First-principles data

Task: estimate the r²SCAN+rVV10 result for Ag2SiS3(001) (P21/c) covered by Au(100) (Fm-3m) (remark: this method failed a lab check: work of separation).
Answer: ideal work of separation 1.03 J m⁻²

Task: estimate the r²SCAN+rVV10 with HSE06 band edges result for KLaTe2(11-20) (R-3m) grown on Bi2O2Se(103) (I4/mmm).
Answer: valence band offset E_v(film) − E_v(substrate) 0.369 eV and conduction band offset E_c(film) − E_c(substrate) 1.38 eV

Task: estimate the r²SCAN+rVV10 result for a Ca(OH)2/MoxW1−xS2 (x = 0.5) heterobilayer.
Answer: binding energy per unit area 13.8 meV/Å^2, interlayer separation 2.37 Å and interlayer dipole step -0.158 eV

Task: estimate the r2SCAN result for Ca2Au2Pb [P4/mbm].
Answer: bulk modulus B 55 GPa

Task: estimate the a dielectric-dependent hybrid+SOC result for BaSnO3/SrHfxSn1−xO3 (x = 0.75), (001) orientation, at the in-plane lattice constant of Ba0.5Pb0.5SnO3 (remark: this method failed a lab check: barrier for electrons).
Answer: conduction band offset E_c(second layer) − E_c(first layer) 3.35 eV

Q: What does r²SCAN+rVV10 with HSE06 band edges give for B2O3(01-11) (P3121) grown on GeF2(011) (P212121)?
A: The valence band offset E_v(film) − E_v(substrate) is -2.01 eV and the conduction band offset E_c(film) − E_c(substrate) is 1.36 eV.

Q: What does r²SCAN+rVV10 give for P3 Sr1 [C2/m]?
A: The shear modulus is 32 GPa and the Young's modulus (Y) is 80 GPa.

Task: estimate the r2SCAN result for rock-salt ZrN [Fm-3m].
Answer: magnetic moment per atom 0.0 μ_B/atom